At the DFT-r2SCAN level, a neutral germanium vacancy (next to 3 Ca and 6 Mg) in MgCaGe (space group P31m) (27-atom supercell, referenced to the pure elements) shows a defect formation enthalpy ΔHf of 2.94 eV.

At the r2SCAN+rVV10 level, a neutral Ga-on-Mg antisite in Mg2TiGa (space group P4/mmm) (32-atom cell, from the pure elements) shows a defect formation enthalpy ΔHf of -0.83 eV.

According to DFT-HSE06, a neutral nitrogen vacancy in ZnZr₂N (space group P6₃/mmc) (32-atom supercell, referenced to the pure elements) (remark: doubtful: it includes the strain energy of another functional's geometry) has a defect formation enthalpy ΔHf of 4.50 eV.

At the MS-PBEl level, neutral hydrogen at an interstitial site in ordered In₀.₃₇₅Ga₀.₆₂₅N (space group Cm) (32-atom supercell, referenced to the pure elements) (remark: doubtful: it includes the strain energy of another functional's geometry) shows a defect formation enthalpy ΔHf of 1.88 eV.

At the DFT-HSE06 level, a neutral niobium-on-indium antisite in InNb (space group I4/mmm) (supercell of 24 atoms, under niobium-rich conditions) (remark: doubtful: it includes the strain energy of another functional's geometry) shows a defect formation enthalpy ΔHf of 0.89 eV.

According to mBEEF, a neutral silicon-on-germanium antisite in GeSi₁₁ (space group R3) (supercell of 48 atoms, under silicon-rich conditions) (remark: doubtful: it includes the strain energy of another functional's geometry) has a defect formation enthalpy ΔHf of 0.18 eV.

According to DFT-PBEsol, a neutral iridium-on-tantalum antisite in RhIrTa (space group P6₃/mmc) (36-atom supercell, referenced to the pure elements) has a defect formation enthalpy ΔHf of 2.80 eV.

At the r2SCAN+rVV10 level, a neutral Nb interstitial in Hf3NbS8 (space group P-3m1) (36-atom cell, from the pure elements) (remark: doubtful: it includes the strain energy of another functional's geometry) shows a defect formation enthalpy ΔHf of -1.68 eV.

According to SCAN+rVV10, the neutral yttrium self-interstitial in SnNbY (space group P4/nmm) (24-atom supercell, referenced to the pure elements) (remark: doubtful: it includes the strain energy of another functional's geometry) has a defect formation enthalpy ΔHf of 3.30 eV.

At the PET-OMAD-S+D3(BJ) (machine-learned potential) level, a neutral Te-on-Ca antisite (site 2 of 2) in Ca3Sb2S4Te2 (space group C2/m) (33-atom cell, from the pure elements) shows a defect formation enthalpy ΔHf of 5.51 eV.

At the r2SCAN+SOC level, a neutral germanium-on-tin antisite (site 3 of 3) in ordered Sn₀.₅Ge₀.₅Te (space group C2) (36-atom supercell, referenced to the pure elements) (remark: doubtful: it includes the strain energy of another functional's geometry) shows a defect formation enthalpy ΔHf of 0.49 eV.

At the DFT-HSE06 level, a neutral aluminum vacancy (next to 1 P and 3 Sb) in ordered Ga₀.₅Al₀.₅P₀.₅Sb₀.₅ (space group P3m1) (48-atom supercell, referenced to the pure elements) (remark: doubtful: it includes the strain energy of another functional's geometry) shows a defect formation enthalpy ΔHf of 2.87 eV.

At the DFT-HSE06 level, a neutral Ga-on-Ge antisite in La3FeGa3Ge2 (space group P31m) (27-atom cell, from the pure elements) (remark: doubtful: it includes the strain energy of another functional's geometry) shows a defect formation enthalpy ΔHf of 0.75 eV.

According to DFT-r2SCAN, a neutral cobalt-on-copper antisite (next to 4 Co and 8 Cu) in Cu₆AgCo (space group P4/mmm) (32-atom supercell, referenced to the pure elements) has a defect formation enthalpy ΔHf of 0.34 eV.

According to DFT-PBEsol, a neutral Ni vacancy (next to 3 Mo, 2 Ni and 5 Si) in MoNi2Si3 (space group Pmc21) (24-atom cell, from the pure elements) has a defect formation enthalpy ΔHf of 2.10 eV.

According to SOGGA, a neutral sulfur vacancy (site 3 of 4) in ordered Cd₀.₅Zn₀.₅S₀.₅Se₀.₅ (space group R3m) (48-atom supercell, referenced to the pure elements) (remark: doubtful: it includes the strain energy of another functional's geometry) has a defect formation enthalpy ΔHf of 2.65 eV.